At the DD-PBE0 level, amorphous gallium zinc oxide (5:1 Ga:Zn) with one O replaced by F (mean value over the sites) (remark: a learned potential made the glass; not checked against measurements) shows a (1+/1-) defect level below the bottom of the conduction band of 0.46 eV.
At the hybrid DFT (HSE06) level, interstitial hydrogen in amorphous indium tin zinc oxide (In:Sn:Zn = 3:1:2) (model 2 (145 atoms/cell)) (remark: a learned potential made the glass; not checked against measurements; the RPA puts such levels lower in energy) shows a (+1/-1) transition level below the conduction band minimum (most stable site for each charge state, hydride only for charge -1) of -1.16 eV and an energy separation E_C − E_T for the +1/-1 transition between the lowest-energy sites of the two charge states of -0.75 eV.
At the hybrid DFT (HSE06) level, Mg_Li in ferroelectric LiNbO3 (No. 161) (remark: the host's gap is unsure; this method missed its lab check) shows a (1+/0) defect level below the bottom of the conduction band of 0.41 eV.
According to DFT (r2SCAN), interstitial hydrogen in amorphous indium silicon oxide (In:Si = 5:1) (model 1 (155 atoms/cell)) (remark: a learned potential made the glass; not checked against measurements; the RPA puts such levels lower in energy; the trap may ionise in a larger cell) has an energy separation E_C − E_T for the +1/-1 transition between the lowest-energy sites of the two charge states of -0.82 eV.
According to hybrid DFT (HSE06), V_O defect in amorphous In-Ga oxide, In/Ga = 1/5 (average of 16 O sites with 3 nearest-neighbor Ga) (remark: a learned potential made the glass; not checked against measurements; the RPA puts such levels lower in energy) has a CTL (+2/0) depth from the CBM, including any downhill hop at each charge of -0.08 eV and a depth of the +2/0 charge-transition level below the conduction-band minimum, same site for both charge states of 0.23 eV.
At the DD-PBE0 level, low-density amorphous InGaZnO4 (mass density 5.53 g/cm³) containing an O_i defect (where the defect of charge 0 is a peroxide species, each O coordinated to Ga and In, the first at 1.94 and 2.19 Å, the second at 2.02 and 2.14 Å, respectively) (remark: a learned potential made the glass; not checked against measurements, and a related check on crystals missed; one site in one model) shows a (0/2-) defect level below the bottom of the conduction band of 1.61 eV and a (0/2-) defect level above the top of the valence band of 1.90 eV.
According to HISS, an O vacancy in amorphous In-Ga-Zn oxide (In:Ga:Zn = 1:1:4) (156-atom sample no. 4) (remark: a learned potential made the glass; not checked against measurements; corrected for the glass's own relaxation) has an energy separation E_C − E_T for the +2/0 transition between the lowest-energy sites of the two charge states of 0.39 eV.
According to hybrid DFT (HSE06), an O vacancy in amorphous Ga-Zn oxide (Ga:Zn = 1:5) (150-atom sample no. 6) (remark: a learned potential made the glass; not checked against measurements; the RPA puts such levels lower in energy) has an energy separation E_C − E_T for the +2/0 transition between the lowest-energy sites of the two charge states of -0.23 eV.